| Formula | Case | Theory | Remark | Length of the O-O bond [Å] | ω_max of the defect (harmonic, host fixed) [cm-1] | Mean Bader charge on those oxygen atoms [e] |
|---|---|---|---|---|---|---|
| interstitial O in amorphous InGaZnO4 | charge 0, as a peroxide ion, with O bonded to Ga at 1.87 Å, Zn at 2.24 Å, and O bonded to Zn at 2.02 Å, Zn at 2.17 Å, In at 2.31 Å | r2SCAN | a learned potential made the glass | 1.473 | 895 | -0.70 |